Computed values

crystal & symmetry & case & theory & remark & result \\
\hline
In substituting for Hf near the a-HfO2/a-InGa3Zn2O8 interface & - & 6-coordinated site (all O) in amorphous HfO2, 0.4 Å away from interface 1 & TASK & one site in one model; shallow levels aren't counted & most stable defect charge state with the Fermi energy at the amorphous InGa3Zn2O8 valence-band edge 1 e; q(EF = E_CBM), a-InGa3Zn2O8 -1 e \\
zinc-blende CdS & F-43m & Be on Cd's site, in the growth that favours it most, with chemical potentials relative to the elements of -0.83 eV for Be and 0 eV for Cd & r²SCAN with HSE06 band edges & not checked against measurements & E_form at the VBM (q = +2) 0.73 eV; E_form at the VBM (q = 0) 0.57 eV; defect formation energy at mid-gap 0.57 eV \\
m-HfO2 & - & Si-on-Hf substitution complexed with a Li interstitial, ground-state configuration in each charge state & DFT (r2SCAN) & not checked against measurements & trap level Et − Ev (+1/−1) 3.82 eV; pressure coefficient of ε(+1/-1) − EV 47 meV/GPa; ∂(E_CBM − ε(+1/-1))/∂P -42 meV/GPa \\
Al2SbAs & P-4m2 & N on As's site, an ordered alloy, in the growth that favours it most, with chemical potentials relative to the elements of -2.87 eV for N and -0.74 eV for As & r²SCAN+rVV10 with HSE06 band edges & not checked against measurements & E_form at the VBM (q = 0) 2.70 eV; defect formation energy at mid-gap 2.70 eV \\